Computed values

RPBE ΔSCF on r²SCAN+rVV10 geometries gives a surface Co atom (bonded to 9 Co, and to O of the adsorbate; 0.1 Å above the adsorbate-free surface's top heavy atom; one of 4 alike) beside the adsorbed product of the step O2 → O* + O* (O2 dissociates at its O-O bond) on adsorbate-free Co(0001) (adsorbed at an areal density of 1.19/nm²) (remark: the product may have lower forms; about the mean of a spin-split line) a Co 2p3/2 CLS relative to the substrate component of 0.04 eV.